Relaxed structures from a DFT study of interstitial H near the interface of SiO2 on 4H-SiC(11-20)

They can include metastable forms and reference structures, such as a clean host or a free molecule. Learned potentials proposed many of the starting structures, and made any amorphous part.

A periodic cell (C80H5O57Si106, net moment 1 μB), relaxed in r2SCAN:
248
Lattice="10.6618 0 0 0 10.0772 0 0.455 0.5969 26.1351" pbc="T T T"
C 8.099 2.123 0.514
Si 2.803 0.166 0.615
C 2.82 2.088 0.579
C 6.415 9.529 0.611
Si 8.115 0.222 0.708
Si 4.567 5.199 0.715
C 4.55 7.087 0.66
C 10.05 7.231 0.736
Si 6.34 7.633 0.656
Si 1.015 2.642 0.759
Si 6.325 2.734 0.76
C 0.928 4.539 0.767
C 6.332 4.605 0.806
Si 9.917 5.362 0.774
C 1.085 9.524 0.75
Si 1.175 7.679 0.878
Si 9.016 2.738 2.127
Si 0.122 0.181 2.215
Si 5.444 0.158 2.155
C 5.457 2.046 2.249
Si 3.693 2.677 2.179
C 3.68 4.56 2.233
C 7.267 7.116 2.213
Si 3.716 7.721 2.247
Si 9.043 7.78 2.226
C 3.671 9.625 2.189
C 9.011 9.667 2.22
C 0.115 2.064 2.252
C 9.022 4.629 2.257
Si 1.907 5.17 2.278
Si 7.244 5.232 2.299
C 1.98 7.04 2.361
Si 2.796 0.174 3.741
Si 8.122 0.202 3.749
C 2.789 2.067 3.733
C 8.128 2.095 3.71
C 6.352 9.623 3.716
Si 1.007 2.688 3.785
Si 6.346 2.689 3.774
C 1.012 4.569 3.808
C 6.344 4.579 3.803
Si 4.572 5.206 3.776
Si 9.905 5.22 3.796
C 4.607 7.106 3.77
C 9.91 7.122 3.772
Si 1.031 7.726 3.811
Si 6.374 7.739 3.757
C 1.023 9.616 3.752
Si 0.127 0.174 5.295
Si 5.459 0.172 5.277
C 0.123 2.065 5.315
C 5.458 2.065 5.307
Si 3.679 2.689 5.287
Si 9.011 2.699 5.282
C 3.682 4.579 5.311
C 9.013 4.586 5.32
Si 1.908 5.209 5.33
Si 7.237 5.214 5.327
C 1.916 7.104 5.332
C 7.246 7.11 5.301
Si 3.693 7.73 5.303
Si 9.017 7.74 5.303
C 3.683 9.619 5.285
C 9.008 9.631 5.288
Si 2.792 0.171 6.831
Si 8.121 0.177 6.829
C 2.791 2.067 6.829
C 8.12 2.07 6.825
Si 6.343 2.69 6.847
Si 4.573 5.21 6.85
C 4.576 7.105 6.839
C 9.906 7.111 6.836
Si 1.021 7.733 6.849
Si 6.349 7.732 6.834
C 1.014 9.621 6.833
C 6.345 9.62 6.823
Si 1.013 2.692 6.853
C 1.017 4.58 6.863
C 6.347 4.579 6.858
Si 9.904 5.214 6.851
C 5.455 2.065 8.388
C 10.783 2.073 8.395
Si 3.677 2.689 8.373
Si 9.007 2.693 8.373
C 3.685 4.578 8.388
C 9.014 4.577 8.38
Si 1.909 5.214 8.397
Si 7.239 5.21 8.389
C 1.908 7.108 8.374
C 7.236 7.106 8.37
Si 3.682 7.727 8.375
Si 9.011 7.731 8.366
C 3.68 9.615 8.373
C 9.008 9.622 8.369
Si 5.454 10.247 8.37
Si 10.787 10.259 8.37
C 2.789 2.062 9.907
C 8.116 2.069 9.914
Si 1.012 2.694 9.944
Si 6.341 2.687 9.933
C 1.027 4.58 9.941
C 6.355 4.574 9.93
Si 4.579 5.203 9.928
Si 9.909 5.205 9.91
C 4.575 7.097 9.908
C 9.901 7.094 9.887
Si 1.006 7.748 9.899
Si 6.346 7.728 9.904
C 1.016 9.641 9.901
C 6.335 9.617 9.911
Si 2.79 10.246 9.913
Si 8.109 10.254 9.905
Si 3.672 2.673 11.443
C 1.948 7.084 11.409
C 7.252 7.102 11.426
Si 9.019 7.746 11.413
C 8.983 9.635 11.441
Si 10.768 10.263 11.443
C 5.449 2.061 11.485
C 10.773 2.093 11.504
Si 9.002 2.69 11.455
C 3.699 4.558 11.47
C 9.032 4.575 11.45
Si 1.931 5.2 11.482
Si 7.253 5.206 11.46
Si 3.709 7.711 11.453
C 3.677 9.597 11.467
Si 5.446 10.245 11.46
Si 0.731 7.935 12.484
C 2.746 2.019 12.929
C 4.648 7.03 12.945
C 8.091 2.041 12.994
Si 6.339 2.681 13.043
C 6.385 4.566 13.023
Si 4.601 5.146 13.021
Si 9.952 5.211 12.968
C 9.87 7.078 12.975
Si 6.393 7.73 12.96
C 6.309 9.619 12.996
C 1 9.667 13.007
Si 2.782 10.213 13.015
Si 8.087 10.223 12.985
Si 1.026 2.718 13.069
C 1.095 4.632 13.069
H 1.915 7.531 13.837
Si 8.979 2.715 14.446
Si 3.585 2.566 14.454
C 9.046 4.593 14.48
Si 7.299 5.287 14.502
C 7.287 7.15 14.509
Si 3.963 7.653 14.514
Si 9.04 7.689 14.527
C 3.739 9.496 14.534
C 9.006 9.544 14.463
Si 10.711 10.205 14.52
C 5.375 2.02 14.577
C 10.724 2.022 14.597
C 3.747 4.457 14.608
Si 5.473 10.21 14.598
Si 2.023 5.271 14.657
C 2.245 7.116 14.795
H 8.515 9.918 15.37
H 2.885 2.051 15.646
O 9.745 6.902 15.834
O 4.866 7.259 15.837
O 6.261 9.475 15.848
O 5.487 2.662 15.898
O 0.964 4.984 15.857
O 6.46 4.975 15.867
Si 10.025 5.285 15.92
O 0.594 9.44 15.854
O 3.104 9.502 15.88
O 8.445 2.318 15.965
O 0.332 2.396 16.014
Si 5.012 4.255 16.005
Si 6.393 7.833 16.008
Si 1.837 8.423 16.06
Si 9.672 2.78 16.953
O 9.584 4.403 17.224
O 4.374 4.607 17.434
O 7.066 7.504 17.448
O 1.643 7.652 17.451
O 9.668 2.038 18.355
Si 7.232 8.134 18.946
Si 4.561 4.299 19.001
Si 1.746 7.836 19.043
O 8.656 8.917 19.012
O 5.897 9.033 19.152
O 4 2.84 19.315
O 3.331 8.058 19.278
O 6.128 4.345 19.376
O 0.678 8.988 19.446
O 3.791 10.455 19.636
Si 9.322 2.131 19.929
O 3.752 5.359 19.886
O 1.401 6.514 19.918
Si 4.457 9.033 19.884
Si 9.864 9.253 20.059
O 1.722 1.974 20.25
O 7.769 2.462 20.163
O 7.266 7.088 20.17
Si 3.318 1.751 20.259
O 9.698 0.7 20.535
O 10.195 3.241 20.708
Si 6.88 3.704 20.66
Si 2.49 5.714 20.825
Si 1.008 2.979 21.3
O 7.765 4.855 21.346
O 1.792 4.387 21.404
O 9.737 8.41 21.418
O 4.65 8.657 21.442
Si 7.215 6.344 21.607
O 3.713 1.793 21.823
O 5.803 3.256 21.754
O 3.06 6.609 22.053
O 5.692 6.355 22.167
Si 4.452 7.369 22.403
Si 5.004 2.217 22.676
O 1.004 2.301 22.781
O 8.142 6.983 22.765
Si 8.996 8.35 22.842
O 5.908 0.931 22.98
O 7.986 9.567 23.142
Si 7.195 0.665 23.922
O 8.085 2.027 23.921
O 4.45 7.894 23.925
O 4.547 2.91 24.047
O 10.041 3.781 24.044
O 10.147 8.28 23.979
Si 0.856 3.135 24.157
O 2.225 4.02 24.332
O 7.589 4.563 24.429
Si 8.644 3.308 24.74
Si 3.637 3.675 25.122
Si 3.97 8.358 25.383
Si 10.306 8.989 25.412
O 6.474 10.482 25.378
O 4.311 5.107 25.528
Si 7.764 5.801 25.496
O 7.444 7.426 25.459
O 0.971 9.963 25.523
O 3.874 9.998 25.477
O 9.15 10.122 25.523
O 0.757 2.455 25.628
H 6.012 2.889 25.733
O 9.374 5.661 25.672
O 2.477 7.752 25.694
H 1.91 5.534 26.033

A periodic cell (C80H5O57Si106, net moment 1 μB), relaxed in r2SCAN:
248
Lattice="10.6618 0 0 0 10.0772 0 0.455 0.5969 26.1351" pbc="T T T"
C 8.1 2.114 0.52
Si 2.803 0.154 0.616
C 2.825 2.077 0.576
C 6.415 9.52 0.618
Si 8.116 0.211 0.714
Si 4.569 5.19 0.721
C 4.549 7.078 0.663
C 10.047 7.22 0.743
Si 6.34 7.624 0.663
Si 1.018 2.631 0.759
Si 6.327 2.724 0.766
C 0.929 4.528 0.772
C 6.333 4.596 0.812
Si 9.917 5.351 0.781
C 1.084 9.512 0.754
Si 1.172 7.668 0.889
Si 9.018 2.728 2.132
Si 5.445 0.148 2.163
Si 0.123 0.169 2.221
Si 3.694 2.666 2.18
C 3.681 4.55 2.238
C 7.266 7.106 2.221
Si 9.043 7.769 2.235
C 3.671 9.615 2.193
C 9.011 9.656 2.228
C 5.459 2.036 2.254
C 0.117 2.053 2.253
C 9.024 4.618 2.264
Si 1.908 5.16 2.284
Si 7.246 5.222 2.305
Si 3.715 7.711 2.252
C 1.979 7.03 2.372
Si 2.797 0.163 3.746
C 2.79 2.056 3.734
C 8.13 2.084 3.715
C 6.353 9.612 3.724
Si 8.124 0.191 3.757
Si 1.008 2.676 3.787
Si 6.347 2.679 3.779
C 1.013 4.558 3.812
C 6.345 4.569 3.809
Si 4.574 5.195 3.781
Si 9.906 5.209 3.803
C 4.607 7.096 3.778
C 9.911 7.111 3.784
Si 1.032 7.715 3.825
Si 6.375 7.728 3.766
C 1.024 9.605 3.762
Si 0.129 0.162 5.306
Si 5.46 0.162 5.284
C 0.124 2.053 5.317
C 5.459 2.055 5.311
Si 3.68 2.678 5.289
Si 9.012 2.688 5.287
C 3.683 4.568 5.315
C 9.014 4.575 5.326
Si 1.909 5.197 5.334
Si 7.238 5.203 5.334
C 7.248 7.099 5.312
Si 3.695 7.719 5.313
Si 9.019 7.728 5.318
C 3.684 9.607 5.291
C 9.009 9.619 5.298
C 1.917 7.093 5.351
Si 2.794 0.16 6.836
Si 8.123 0.166 6.839
C 2.79 2.055 6.829
C 8.12 2.059 6.831
Si 6.353 7.721 6.848
C 1.016 9.608 6.848
C 6.346 9.609 6.831
Si 1.012 2.68 6.854
Si 6.344 2.68 6.851
C 1.018 4.568 6.863
C 6.348 4.569 6.863
Si 4.574 5.199 6.854
Si 9.905 5.202 6.858
C 4.578 7.094 6.851
C 9.908 7.099 6.856
Si 1.023 7.72 6.876
C 5.453 2.055 8.389
C 10.783 2.056 8.392
Si 3.675 2.678 8.372
Si 9.007 2.681 8.379
C 3.684 4.567 8.389
C 9.014 4.569 8.387
Si 1.909 5.197 8.398
Si 7.239 5.2 8.396
C 1.911 7.093 8.413
C 7.24 7.096 8.388
Si 3.687 7.716 8.39
Si 9.017 7.721 8.392
C 3.679 9.604 8.378
C 9.008 9.61 8.38
Si 5.455 10.237 8.376
Si 10.787 10.239 8.388
C 2.782 2.049 9.901
C 8.11 2.055 9.917
Si 1.007 2.682 9.933
Si 6.336 2.679 9.933
C 1.025 4.57 9.928
C 6.349 4.567 9.932
Si 4.574 5.194 9.93
Si 9.911 5.199 9.917
C 4.576 7.088 9.925
C 9.91 7.094 9.928
Si 6.352 7.718 9.925
C 1.011 9.606 9.929
C 6.338 9.607 9.918
Si 2.787 10.232 9.919
Si 8.115 10.237 9.917
Si 1.022 7.719 9.952
Si 3.664 2.674 11.432
C 9.018 4.569 11.442
C 10.756 2.049 11.468
C 5.44 2.058 11.479
Si 8.996 2.68 11.451
C 3.687 4.557 11.466
Si 1.919 5.207 11.474
Si 7.242 5.196 11.464
C 1.908 7.102 11.509
C 7.256 7.092 11.46
Si 3.686 7.703 11.465
Si 9.033 7.722 11.466
C 3.675 9.591 11.461
C 9 9.606 11.454
Si 5.441 10.242 11.458
Si 10.771 10.247 11.458
C 2.731 2.021 12.908
C 8.083 2.042 12.993
Si 0.993 2.677 13.01
Si 6.329 2.684 13.031
C 1.019 4.527 12.96
C 6.369 4.57 13.019
Si 4.574 5.16 13.023
Si 9.929 5.21 12.951
C 4.6 7.043 12.973
C 9.94 7.1 13.014
Si 6.36 7.73 12.979
C 0.98 9.649 13.014
C 6.319 9.616 12.984
Si 2.765 10.23 12.986
Si 8.091 10.218 12.988
Si 1.038 7.78 13.055
Si 3.584 2.534 14.439
Si 8.963 2.748 14.439
Si 2.051 5.061 14.414
C 10.699 2.077 14.546
C 9.024 4.621 14.473
Si 7.272 5.3 14.503
C 7.249 7.159 14.528
Si 3.817 7.705 14.491
Si 9.013 7.696 14.537
C 3.75 9.567 14.49
C 8.998 9.551 14.484
Si 10.676 10.281 14.511
C 5.388 2.009 14.564
C 3.782 4.402 14.587
Si 5.488 10.214 14.568
C 1.978 7.518 14.697
H 1.55 6.782 15.369
H 8.492 9.928 15.381
H 2.883 2.074 15.646
O 1.01 5.098 15.692
O 4.736 7.291 15.811
O 6.216 9.466 15.841
O 0.368 2.494 15.936
O 5.541 2.642 15.88
O 6.423 4.995 15.868
Si 10.05 5.319 15.871
O 9.732 6.93 15.852
O 3.165 9.727 15.852
O 8.48 2.359 15.979
Si 5.008 4.212 15.999
Si 6.291 7.822 16.004
O 0.575 9.79 15.969
Si 1.827 8.787 16.065
Si 9.736 2.822 16.928
O 9.696 4.447 17.202
O 4.346 4.561 17.418
O 1.702 7.879 17.388
O 6.947 7.502 17.458
O 9.745 2.081 18.331
Si 7.183 8.15 18.939
Si 4.552 4.265 18.984
Si 1.762 7.882 18.998
O 8.64 8.881 18.984
O 5.883 9.102 19.168
O 4.082 2.769 19.292
O 3.354 8.017 19.29
O 6.111 4.383 19.364
O 0.67 8.995 19.455
O 3.671 10.415 19.664
O 1.393 6.514 19.796
Si 9.324 2.142 19.889
O 3.695 5.276 19.875
Si 4.441 9.041 19.896
Si 9.839 9.242 20.039
O 7.768 2.494 20.075
O 1.732 2.073 20.228
O 7.201 7.114 20.172
Si 3.311 1.758 20.257
O 9.659 0.697 20.484
Si 6.882 3.718 20.625
O 10.161 3.237 20.722
Si 2.443 5.736 20.774
Si 0.984 3.026 21.302
O 7.754 4.873 21.323
O 1.696 4.468 21.423
O 9.71 8.418 21.41
O 4.66 8.67 21.451
Si 7.178 6.351 21.599
O 5.833 3.234 21.732
O 3.715 1.81 21.817
O 3.024 6.652 21.984
O 5.654 6.338 22.162
Si 4.424 7.37 22.388
Si 5.013 2.224 22.667
O 1.012 2.319 22.769
O 8.107 6.992 22.756
Si 8.977 8.349 22.839
O 5.897 0.93 22.992
O 7.976 9.57 23.148
Si 7.186 0.665 23.93
O 8.079 2.023 23.928
O 4.413 7.869 23.92
O 4.558 2.932 24.032
O 10.041 3.774 24.048
O 10.129 8.271 23.978
Si 0.86 3.135 24.156
O 2.229 4.019 24.335
O 7.59 4.558 24.433
Si 8.644 3.302 24.746
Si 3.643 3.671 25.12
Si 3.961 8.342 25.384
Si 10.301 8.976 25.413
O 6.47 10.477 25.388
O 4.312 5.102 25.534
Si 7.764 5.793 25.503
O 7.445 7.417 25.466
O 0.969 9.949 25.527
O 3.87 9.982 25.478
O 9.149 10.112 25.529
O 0.763 2.446 25.624
H 6.012 2.882 25.738
O 9.374 5.651 25.678
O 2.472 7.736 25.707
H 1.91 5.525 26.037

A periodic cell (C80H5O57Si106, charge -1), relaxed in r2SCAN:
248
Lattice="10.6618 0 0 0 10.0772 0 0.455 0.5969 26.1351" pbc="T T T"
C 8.103 2.121 0.518
Si 2.804 0.16 0.618
C 2.821 2.084 0.582
C 6.417 9.527 0.612
Si 8.118 0.218 0.712
Si 4.571 5.194 0.718
C 4.55 7.083 0.655
C 10.049 7.228 0.739
Si 6.342 7.631 0.66
Si 1.016 2.638 0.762
Si 6.329 2.731 0.765
C 0.931 4.536 0.771
C 6.336 4.603 0.81
Si 9.919 5.358 0.782
C 1.086 9.519 0.752
Si 1.174 7.675 0.888
Si 9.019 2.735 2.136
Si 0.125 0.176 2.223
Si 5.447 0.155 2.161
Si 3.695 2.674 2.184
C 3.683 4.557 2.234
C 7.269 7.114 2.216
Si 9.046 7.777 2.234
C 3.674 9.622 2.19
C 9.013 9.664 2.224
C 5.46 2.044 2.25
C 0.118 2.06 2.253
C 9.026 4.626 2.262
Si 1.91 5.167 2.285
Si 7.248 5.229 2.306
Si 3.718 7.717 2.25
C 1.982 7.037 2.368
Si 2.8 0.171 3.748
C 2.793 2.063 3.733
C 8.132 2.092 3.713
C 6.356 9.62 3.719
Si 8.127 0.199 3.759
Si 1.011 2.684 3.792
Si 6.35 2.686 3.781
C 1.016 4.566 3.81
C 6.348 4.577 3.807
Si 4.577 5.203 3.782
Si 9.909 5.217 3.805
C 4.611 7.103 3.771
C 9.914 7.119 3.779
Si 1.036 7.723 3.825
Si 6.379 7.736 3.766
C 1.027 9.613 3.759
Si 0.133 0.171 5.31
Si 5.464 0.17 5.286
C 0.128 2.062 5.317
C 5.463 2.063 5.307
Si 3.684 2.686 5.293
Si 9.016 2.696 5.292
C 3.687 4.577 5.312
C 9.018 4.583 5.324
Si 1.912 5.205 5.339
Si 7.242 5.211 5.336
C 1.921 7.102 5.346
C 7.252 7.108 5.306
Si 3.699 7.727 5.313
Si 9.024 7.737 5.319
C 3.688 9.616 5.287
C 9.013 9.628 5.294
Si 2.798 0.169 6.839
Si 8.128 0.175 6.842
C 2.795 2.064 6.826
C 8.126 2.069 6.829
C 4.584 7.102 6.842
Si 6.358 7.729 6.848
C 1.02 9.618 6.845
C 6.351 9.617 6.825
Si 1.017 2.689 6.864
Si 6.349 2.688 6.855
C 1.023 4.577 6.862
C 6.353 4.578 6.86
Si 4.578 5.207 6.859
Si 9.91 5.211 6.863
C 9.913 7.108 6.85
Si 1.029 7.729 6.877
C 5.458 2.064 8.384
C 10.79 2.068 8.397
Si 3.679 2.686 8.379
Si 9.016 2.691 8.387
C 3.69 4.575 8.387
C 9.021 4.58 8.386
Si 1.914 5.204 8.407
Si 7.245 5.209 8.4
C 1.917 7.103 8.403
C 7.248 7.104 8.379
Si 3.693 7.724 8.387
Si 9.024 7.731 8.394
C 3.684 9.613 8.373
C 9.014 9.619 8.375
Si 5.46 10.247 8.379
Si 10.792 10.252 8.396
C 2.788 2.059 9.897
C 8.12 2.066 9.915
Si 6.347 2.688 9.936
C 1.033 4.58 9.932
C 6.356 4.576 9.929
Si 4.579 5.2 9.938
Si 9.92 5.207 9.928
C 4.587 7.092 9.907
C 9.918 7.105 9.922
Si 1.03 7.731 9.95
Si 6.36 7.727 9.921
C 1.014 9.619 9.929
C 6.345 9.616 9.911
Si 2.791 10.243 9.923
Si 8.123 10.25 9.92
Si 1.011 2.69 9.965
Si 3.669 2.675 11.443
C 9.026 4.579 11.445
C 7.266 7.102 11.447
Si 3.696 7.71 11.447
C 3.682 9.588 11.447
C 9.005 9.62 11.449
C 5.447 2.067 11.464
C 10.776 2.072 11.504
Si 9.02 2.689 11.462
C 3.692 4.565 11.472
Si 1.92 5.217 11.489
Si 7.253 5.202 11.468
C 1.922 7.114 11.484
Si 9.04 7.736 11.466
Si 5.441 10.253 11.455
Si 10.779 10.276 11.473
C 2.757 1.987 12.883
C 4.618 7.05 12.937
C 8.078 2.051 12.98
Si 6.318 2.689 13.032
C 1.037 4.604 12.974
C 6.378 4.578 13.015
Si 4.589 5.169 13.033
Si 9.955 5.228 12.955
C 9.939 7.115 13.005
Si 6.363 7.742 12.964
Si 1.049 7.771 13.042
C 0.985 9.642 13.011
C 6.311 9.628 12.978
Si 2.774 10.225 12.983
Si 8.084 10.23 12.983
Si 1.06 2.716 13.139
Si 8.942 2.745 14.436
C 5.363 2.033 14.543
Si 3.486 2.58 14.466
C 9.033 4.625 14.47
Si 7.282 5.306 14.499
C 7.249 7.166 14.51
Si 3.825 7.687 14.459
Si 9.01 7.703 14.526
C 3.745 9.546 14.486
C 8.986 9.553 14.471
Si 10.673 10.26 14.511
C 10.654 2.045 14.583
C 3.816 4.504 14.596
C 2.005 7.457 14.63
Si 5.464 10.242 14.567
Si 1.922 4.381 14.653
H 1.696 6.55 15.116
H 8.486 9.937 15.368
H 3.056 1.958 15.732
O 5.559 2.673 15.845
O 0.967 5.096 15.805
O 4.747 7.286 15.789
O 6.211 9.478 15.832
O 3.127 9.644 15.84
O 6.464 5.012 15.885
Si 10.011 5.325 15.899
O 9.702 6.938 15.857
O 0.561 9.688 15.942
O 0.28 2.437 16.007
O 8.393 2.379 15.963
Si 5.033 4.24 15.969
Si 6.289 7.835 15.979
Si 1.804 8.663 16.008
Si 9.627 2.825 16.938
O 9.592 4.449 17.219
O 4.388 4.563 17.416
O 6.946 7.514 17.443
O 1.68 7.786 17.361
O 9.6 2.089 18.349
Si 7.183 8.147 18.921
Si 4.576 4.258 18.971
Si 1.759 7.843 18.959
O 8.635 8.887 18.989
O 5.883 9.095 19.174
O 4.073 2.775 19.299
O 3.349 8.008 19.26
O 6.134 4.342 19.381
O 0.673 8.96 19.427
O 3.668 10.41 19.639
O 1.407 6.488 19.793
Si 9.293 2.127 19.924
O 3.733 5.278 19.877
Si 4.428 9.033 19.872
Si 9.853 9.232 20.023
Si 3.309 1.747 20.244
O 1.726 2.048 20.229
O 7.745 2.442 20.223
O 7.209 7.104 20.155
O 9.697 0.685 20.487
O 10.161 3.23 20.723
Si 6.868 3.709 20.676
Si 2.465 5.719 20.762
Si 0.987 3.014 21.293
O 7.748 4.875 21.348
O 1.721 4.445 21.407
O 9.727 8.413 21.402
O 4.629 8.673 21.436
Si 7.181 6.362 21.59
O 3.716 1.78 21.807
O 5.787 3.283 21.779
O 3.026 6.635 21.984
O 5.66 6.361 22.16
Si 4.417 7.377 22.378
Si 4.995 2.216 22.672
O 8.109 7.007 22.747
O 1.014 2.322 22.77
Si 8.988 8.357 22.827
O 5.909 0.938 22.979
O 7.992 9.585 23.136
Si 7.195 0.673 23.921
O 8.085 2.033 23.926
O 4.404 7.882 23.91
O 10.043 3.783 24.047
O 10.133 8.279 23.973
O 4.526 2.887 24.052
Si 0.862 3.143 24.154
O 2.227 4.031 24.336
O 7.593 4.566 24.433
Si 8.648 3.31 24.747
Si 3.635 3.671 25.127
Si 3.962 8.35 25.38
Si 10.303 8.982 25.411
O 6.476 10.481 25.378
O 4.32 5.099 25.529
Si 7.767 5.8 25.503
O 7.447 7.424 25.462
O 0.97 9.957 25.524
O 3.871 9.99 25.476
O 9.151 10.119 25.525
O 0.765 2.455 25.622
H 6.017 2.892 25.734
O 9.377 5.659 25.677
O 2.472 7.745 25.703
H 1.911 5.531 26.037

A periodic cell (C80H5O57Si106, charge -1), relaxed in r2SCAN:
248
Lattice="10.6618 0 0 0 10.0772 0 0.455 0.5969 26.1351" pbc="T T T"
C 8.103 2.119 0.514
Si 2.805 0.16 0.614
C 2.825 2.083 0.577
C 6.419 9.525 0.609
Si 8.12 0.217 0.707
Si 4.572 5.194 0.714
C 4.552 7.083 0.652
C 10.05 7.227 0.73
Si 6.343 7.629 0.656
C 1.086 9.518 0.747
Si 1.02 2.638 0.761
Si 6.33 2.73 0.761
C 0.933 4.535 0.769
C 6.337 4.602 0.806
Si 9.921 5.357 0.777
Si 1.175 7.674 0.88
Si 9.021 2.734 2.131
Si 0.126 0.176 2.218
Si 5.449 0.154 2.157
C 5.462 2.043 2.248
Si 3.697 2.673 2.179
C 3.685 4.557 2.231
C 7.27 7.113 2.212
Si 3.719 7.717 2.245
Si 9.047 7.776 2.227
C 3.675 9.621 2.187
C 9.014 9.663 2.22
C 0.12 2.06 2.252
C 9.027 4.625 2.259
Si 1.911 5.167 2.282
Si 7.249 5.228 2.302
C 1.982 7.037 2.362
Si 2.801 0.171 3.743
C 2.794 2.063 3.731
C 8.134 2.092 3.711
C 6.357 9.62 3.716
Si 8.128 0.199 3.754
Si 1.012 2.684 3.789
Si 6.351 2.686 3.778
C 1.017 4.566 3.809
C 6.35 4.577 3.804
Si 4.578 5.203 3.778
Si 9.91 5.217 3.802
C 4.612 7.103 3.767
C 9.915 7.119 3.774
Si 1.036 7.723 3.819
Si 6.38 7.736 3.76
C 1.028 9.613 3.755
Si 0.134 0.171 5.305
Si 5.465 0.17 5.282
C 0.129 2.062 5.316
C 5.464 2.063 5.306
Si 3.685 2.686 5.289
Si 9.017 2.697 5.29
C 3.688 4.577 5.309
C 9.02 4.584 5.323
Si 1.913 5.206 5.336
Si 7.243 5.211 5.334
C 1.922 7.102 5.339
C 7.253 7.108 5.301
Si 3.7 7.727 5.306
Si 9.024 7.737 5.313
C 3.689 9.616 5.283
C 9.013 9.628 5.291
Si 2.798 0.17 6.835
Si 8.128 0.176 6.839
C 2.796 2.064 6.825
C 8.127 2.07 6.829
C 4.585 7.103 6.835
C 9.914 7.109 6.845
Si 6.36 7.73 6.843
C 1.02 9.618 6.841
C 6.351 9.618 6.823
Si 1.017 2.689 6.861
Si 6.349 2.69 6.854
C 1.024 4.577 6.863
C 6.355 4.579 6.86
Si 4.58 5.207 6.854
Si 9.911 5.212 6.864
Si 1.029 7.729 6.868
C 5.46 2.065 8.386
C 10.788 2.067 8.396
Si 3.681 2.687 8.376
Si 9.013 2.696 8.387
C 3.692 4.575 8.384
C 9.025 4.582 8.389
Si 1.914 5.207 8.407
Si 7.249 5.209 8.4
C 1.918 7.104 8.393
C 7.249 7.105 8.374
Si 3.693 7.725 8.377
Si 9.025 7.731 8.389
C 3.684 9.614 8.369
C 9.013 9.621 8.372
Si 5.46 10.248 8.377
Si 10.79 10.25 8.39
C 2.787 2.058 9.897
C 8.121 2.072 9.918
Si 6.347 2.692 9.94
C 1.03 4.577 9.937
C 6.365 4.578 9.933
Si 4.59 5.203 9.93
Si 9.914 5.209 9.945
C 4.588 7.097 9.895
C 9.919 7.107 9.915
Si 1.029 7.726 9.937
Si 6.363 7.727 9.917
C 1.012 9.619 9.924
C 6.344 9.618 9.91
Si 2.789 10.242 9.918
Si 8.121 10.256 9.917
Si 1.011 2.691 9.951
Si 3.669 2.68 11.437
C 7.271 7.105 11.437
Si 3.699 7.707 11.433
C 3.676 9.599 11.449
C 8.999 9.628 11.442
C 5.444 2.065 11.474
C 10.771 2.074 11.498
Si 9.006 2.71 11.471
C 3.703 4.561 11.454
C 9.05 4.591 11.477
Si 1.933 5.197 11.487
Si 7.274 5.205 11.479
C 1.925 7.097 11.459
Si 9.039 7.744 11.458
Si 5.44 10.25 11.456
Si 10.776 10.258 11.473
C 2.741 2.025 12.91
C 4.644 7.033 12.899
C 8.078 2.039 12.985
Si 6.332 2.692 13.039
C 1.113 4.58 13.034
C 6.375 4.573 13.021
Si 4.595 5.154 13.013
C 9.928 7.149 12.989
Si 1.058 7.743 13.016
Si 6.38 7.732 12.958
C 0.996 9.621 13.003
C 6.301 9.625 12.984
Si 2.764 10.23 12.99
Si 8.079 10.228 12.983
Si 1.02 2.715 13.052
Si 9.997 5.262 13.072
Si 3.566 2.604 14.436
Si 8.957 2.73 14.443
Si 3.85 7.673 14.4
C 8.999 4.572 14.485
Si 7.297 5.286 14.516
H 10.823 5.939 14.485
C 2.072 7.209 14.536
C 7.252 7.156 14.504
C 3.721 9.518 14.478
C 8.975 9.567 14.468
Si 10.686 10.222 14.507
C 5.355 2.037 14.565
C 10.711 2.033 14.569
C 3.728 4.501 14.585
Si 9.013 7.709 14.561
Si 5.446 10.221 14.579
Si 1.943 5.315 14.651
H 8.49 9.969 15.365
H 2.868 2.081 15.626
O 4.746 7.261 15.742
Si 10.173 5.37 15.804
O 3.058 9.485 15.805
O 6.191 9.461 15.838
O 5.475 2.693 15.878
O 6.42 5.019 15.875
O 9.632 6.968 15.929
Si 1.777 8.415 15.949
O 0.559 9.48 15.862
O 8.462 2.34 15.978
O 0.344 2.417 15.972
Si 4.979 4.286 15.979
O 1.148 4.946 16.038
Si 6.285 7.81 15.967
Si 9.707 2.882 16.912
O 9.655 4.49 17.147
O 1.664 7.628 17.349
O 4.348 4.605 17.426
O 6.904 7.489 17.441
O 9.706 2.146 18.33
Si 1.728 7.791 18.942
Si 7.152 8.136 18.909
Si 4.549 4.267 18.976
O 8.599 8.883 18.967
O 3.314 8.006 19.233
O 5.85 9.083 19.157
O 4.058 2.774 19.278
O 6.11 4.354 19.369
O 0.635 8.923 19.356
O 3.652 10.407 19.64
O 1.386 6.479 19.842
Si 9.32 2.143 19.883
O 3.713 5.269 19.906
Si 4.397 9.019 19.856
Si 9.832 9.226 19.98
O 7.763 2.466 20.136
Si 3.302 1.749 20.236
O 1.72 2.048 20.236
O 7.185 7.106 20.153
O 9.691 0.684 20.428
Si 6.878 3.709 20.637
O 10.153 3.215 20.759
Si 2.448 5.706 20.798
Si 0.981 2.998 21.312
O 7.748 4.874 21.325
O 1.712 4.43 21.447
O 9.72 8.429 21.378
O 4.604 8.651 21.419
Si 7.178 6.357 21.582
O 3.721 1.794 21.796
O 5.822 3.251 21.754
O 3.022 6.616 22.018
O 5.662 6.353 22.169
Si 4.415 7.366 22.38
Si 5.005 2.216 22.658
O 8.117 7.006 22.731
O 1.017 2.293 22.786
Si 8.99 8.361 22.806
O 5.898 0.927 22.982
O 7.99 9.582 23.13
Si 7.19 0.667 23.916
O 8.078 2.029 23.923
O 4.416 7.889 23.908
O 4.54 2.906 24.033
O 10.045 3.774 24.045
O 10.135 8.285 23.957
Si 0.862 3.13 24.158
O 2.226 4.021 24.339
O 7.595 4.565 24.428
Si 8.646 3.306 24.74
Si 3.642 3.668 25.118
Si 3.965 8.351 25.374
Si 10.305 8.982 25.398
O 6.476 10.476 25.376
O 4.319 5.099 25.526
Si 7.769 5.798 25.497
O 7.449 7.422 25.458
O 0.972 9.956 25.518
O 3.873 9.991 25.474
O 9.153 10.118 25.52
O 0.762 2.45 25.63
H 6.017 2.889 25.731
O 9.379 5.656 25.673
O 2.475 7.745 25.697
H 1.914 5.53 26.035
